Calculated properties

When V2NbTa3C6 [P3m1, #156] is calculated with PET-OMAD-S (machine-learned potential), the lowest optical-branch frequency at the BZ center (negative for an imaginary mode) is 68.42 1/cm.
When BiAsSe3 [R3m] (at 1 GPa) is calculated with r2SCAN+D3(BJ), the lowest optical-branch frequency at the BZ center (negative for an imaginary mode) is 38.22 1/cm.
We ran rev-vdW-DF2 on LuSbTe [I4/mmm, #139] and found that its lowest optical-branch frequency at the BZ center (negative for an imaginary mode) is 21.72 1/cm.
We ran PBEsol on Al4NP2As [Pmm2] and found that its lowest optical-branch frequency at the BZ center (negative for an imaginary mode) is 88.19 1/cm.
When Hf2Ba3O7 [I4/mmm, #139] (+0.75% equibiaxial strain in (100)) is calculated with PBEsol, the lowest optical-branch frequency at the BZ center (negative for an imaginary mode) is 60.25 1/cm, the mean electronic dielectric constant ε∞ is 4.556 and the long-wavelength refractive index n∞ averaged over polarisation directions is 2.135.
When stannite-type HgCu2SiTe4 (under uniaxial strain of +1.6% in the [100] direction) is calculated with PET-OMat-S (machine-learned potential), the lowest optical-branch frequency at the BZ center (negative for an imaginary mode) is 30.24 1/cm.
We ran PBEsol on Pb2ZnBeN4 [I-4, #82] and found that its lowest optical-branch frequency at the BZ center (negative for an imaginary mode) is 104.4 1/cm.
When GaAlBAs3 [P3m1] (at 7.5 GPa) is calculated with PBEsol, the lowest optical-branch frequency at the BZ center (negative for an imaginary mode) is 49.23 1/cm, the Tr(κL)/3 at room temperature is 26.52 W/m·K, the lattice thermal conductivity perpendicular to the c axis at room temperature is 30.65 W/m·K, the lattice thermal conductivity in the c direction at room temperature is 18.26 W/m·K and the direction-averaged lattice contribution to the thermal conductivity at room temperature with every element isotopically pure is 26.91 W/m·K.
When MoWN [P4/nmm, #129] is calculated with r²SCAN, the lowest optical-branch frequency at the BZ center (negative for an imaginary mode) is 107.4 1/cm.
We ran PBEsol on SrPbF6 [R-3] and found that its lowest optical-branch frequency at the BZ center (negative for an imaginary mode) is 36.99 1/cm, its mean electronic dielectric constant ε∞ is 2.059, its long-wavelength refractive index n∞ averaged over polarisation directions is 1.435 and its birefringence (ne − no) is 0.004.
When ScY2Mg [P4/mmm, #123] is calculated with PET-MAD-S 1.6 (machine-learned potential), the lowest optical-branch frequency at the BZ center (negative for an imaginary mode) is 87.44 1/cm.
When MoOBr2I2 [C2/m, #12] is calculated with rVV10, the lowest optical-branch frequency at the BZ center (negative for an imaginary mode) is -57.49 1/cm.